- bcc Sn (Im-3m): DFT-PBEsol electronic density of states near the Fermi level (within about 0.2 eV) 0.568 states/eV per atom, average Fermi velocity 15.03 10⁵ m/s
- molybdenum tungsten silicide (Mo3W3Si2) (R32), biaxially strained by +2% in the (0001) plane, cell otherwise fixed: DFT (r2SCAN) electronic density of states near the Fermi level (within about 0.2 eV) 0.458 states/eV per atom, total energy per atom referenced to zero strain 22.39 meV/atom, average in-plane stress (tensile positive) 11.68 GPa
- NdAuIn3 (I4mm), on the lattice of NdCuIn3: hybrid DFT (HSE06) electronic density of states near the Fermi level (within about 0.2 eV) 0.238 states/eV per atom, spin polarization around the Fermi energy -5.15 %, maximum local spin moment 3.092 μB
- Ta2SiSeTe (P3m1), +1% uniaxial strain parallel to [1-100]: r2SCAN+D3(BJ) electronic density of states near the Fermi level (within about 0.2 eV) 0.257 states/eV per atom, total energy per atom referenced to zero strain 0.904 meV/atom, σ_uniaxial (tensile > 0) 1.369 GPa